Task: estimate the PBEsol result for lithium at the palladium position in YPt$_{5}$Pd$_{2}$ [Pbam, No. 55] (1 in every 8 substituted).
Answer: substitution energy E$_{sub}$ -0.80 eV

Q: What does optB88-vdW give for lead at the germanium position (4-fold site) in YPt$_{2}$Ge$_{2}$ [Cmme, No. 67] (1 in every 12 substituted) (remark: doubtful: it includes the strain energy of another functional's geometry)?
A: The substitution energy E$_{sub}$ is 1.34 eV.

Q: What does r²SCAN give for cadmium at the gallium position (site 1 of 3) in Ga$_{3}$AlP$_{2}$Sb$_{2}$ [R3m, No. 160] (1 in every 12 substituted)?
A: The substitution energy E$_{sub}$ is 0.36 eV.

Task: estimate the PBEsol result for nickel at the copper position (site 1 of 2) in enargite Cu$_{3}$AsS$_{4}$ (1 in every 12 substituted).
Answer: substitution energy E$_{sub}$ 0.06 eV

Q: What does SevenNet-l3i5 (machine-learned potential) give for Zn substituting for Co in Zr6CoSi2 [P31m] (1 in 6)?
A: The substitution energy E$_{sub}$ is 0.93 eV.

Q: What does r²SCAN give for S substituting for Cl (site 1 of 3) in Ru2Cl5Br [Amm2] (1 in 20) (remark: doubtful: it includes the strain energy of another functional's geometry)?
A: The substitution energy E$_{sub}$ is 0.77 eV.

Task: estimate the HSE06 result for titanium at the hafnium position in a sheet of HfZrS$_{2}$Te$_{2}$ (1 in every 6 substituted) (remark: doubtful: it includes the strain energy of another functional's geometry).
Answer: substitution energy E$_{sub}$ 0.69 eV

Task: estimate the MACE-MPA-0 (machine-learned potential) result for gallium at the indium position (11-fold site) in Au$_{7}$In$_{6}$Sn$_{2}$ [R3, No. 146] (1 in every 12 substituted).
Answer: substitution energy E$_{sub}$ 0.00 eV

Task: estimate the rVV10 result for As substituting for S (site 5 of 7) in HfSn3S7Se [Cm] (1 in 14) (remark: doubtful: it relaxed to a cell whose proportions differ from the given one's by over 8%).
Answer: substitution energy E$_{sub}$ 1.80 eV

Task: estimate the PBEsol result for calcium at the magnesium position in Mg$_{2}$AuIn [P4/mmm, No. 123] (1 in every 16 substituted).
Answer: substitution energy E$_{sub}$ -0.45 eV

Task: estimate the HSE06 result for Mo substituting for W in Co2WSi3 [P-4m2] (1 in 4).
Answer: substitution energy E$_{sub}$ -0.28 eV

Q: What does PET-OMAD-S (machine-learned potential) give for germanium at the sulfur position in 2H-TaS$_{2}$ [P6$_{3}$/mmc, No. 194] (1 in every 16 substituted) (remark: doubtful: it includes the strain energy of another functional's geometry)?
A: The substitution energy E$_{sub}$ is 2.75 eV.

Task: estimate the r²SCAN result for lead at the indium position in La$_{2}$Pt$_{2}$In [P4/mbm, No. 127] (1 in every 6 substituted).
Answer: substitution energy E$_{sub}$ -0.01 eV

Q: What does PET-OMat-S (machine-learned potential) give for arsenic at the germanium position (next to 2 Ge and 6 Sc) in ScGe$_{2}$ [Cmcm, No. 63] (1 in every 36 substituted)?
A: The substitution energy E$_{sub}$ is -0.42 eV.

Task: estimate the HSE06 result for zinc at the gallium position in ScAg$_{2}$GaS$_{4}$ [I$\bar{4}$, No. 82] (1 in every 5 substituted) (remark: doubtful: it includes the strain energy of another functional's geometry).
Answer: substitution energy E$_{sub}$ 1.75 eV

Task: estimate the r²SCAN+rVV10 result for La substituting for Sr in BaSr2O [Fd-3m] (1 in 16) (remark: doubtful: the cells may be in different spin or electronic states, so their differences needn't come from the stated change).
Answer: substitution energy E$_{sub}$ -1.19 eV